Simulation summary

[DFT (r2SCAN)] monoclinic InCdTlI2Br4 [No. 5]: V/N = 37.3 Å3/atom
[hybrid DFT (HSE06)] rhombohedral SnHfZn2O6 [No. 146]: calculated energy band gap = 4.26 eV
[PET-OMat-S (machine-learned potential)] Nb2MoAl9 [Fmmm] (remark: doubtful: the cell and its end members may not have kept one structure): E_mix (ref. NbAl3 and MoAl3, both I4/mmm) = -8.578 meV atom⁻¹
[DFT (r2SCAN)] orthorhombic Ge3SnS2Se2 [No. 65]: ΔH_f = -0.17 eV atom⁻¹
[hybrid DFT (HSE06)] orthorhombic ZnCuTiGe [No. 47]: calculated energy band gap = 0.00 eV
[hybrid DFT (HSE06)] Ag2Ga2STe3 [C2], at 4.5 GPa: unit-cell parameter a = 12.67 angstrom, length of lattice vector b = 6.196 angstrom, lattice parameter c = 5.970 angstrom, mass density = 6.130 g/cc, average nearest-neighbour interatomic distance = 2.441 angstrom, shortest Ga nearest-neighbour distance = 2.288 angstrom
[DFT (PBEsol)] Pd2AgSn2 [P3m1]: C33 = 191.5 GPa, C44 = 27.77 GPa, Drude ħω_p (rms average over x, y and z) = 5.067 eV, Drude ħω_p (ab-plane component) = 5.583 eV, c-axis unscreened plasma energy = 3.830 eV, product of resistivity and electron mean free path, averaged over directions = 15.45 10⁻¹⁶ Ω m²
[HISS+SOC] tetragonal Sc4AsS4 [No. 87]: electronic DOS in a window of about ±0.2 eV centered on the Fermi energy = 0.232 states/eV per atom
[DFT (r2SCAN)] hexagonal Ni3Fe3Sb2As [No. 174] (remark: not the ground state): V/N = 14.8 Å3/atom
[DFT (r2SCAN)] tetragonal YZnCa2 [No. 99]: resistivity ρ at 300 K = 51.3 uOhm cm
[AM05] tetragonal Hg3La2Ca [No. 123]: V/N = 26.7 Å3/atom
[DFT (r2SCAN)] trigonal Sn2Pb3MgS6 [No. 156], lattice parameters set to MgPb3Sn2Se6 values: average nearest-neighbour interatomic distance = 2.816 angstrom, average S-site bond length (6 nearest neighbors) = 3.028 angstrom
[DFT (r2SCAN)] tetragonal Al2CaTe4 [No. 97] (remark: without LO-TO splitting): top zone-centre optical mode = 353 cm-1
[DFT-LDA] orthorhombic In3GaP3Bi [No. 25]: electronic DOS in a window of about ±0.2 eV centered on the Fermi energy = 0.058 states/eV per atom
[TM] orthorhombic Ga3PtLa2 [No. 44] (remark: doubtful: it includes the strain energy of another functional's geometry): ΔH_f = -0.83 eV atom⁻¹
[DFT (PBEsol)] monoclinic CdNi4Sb [No. 12]: V/N = 13.2 Å3/atom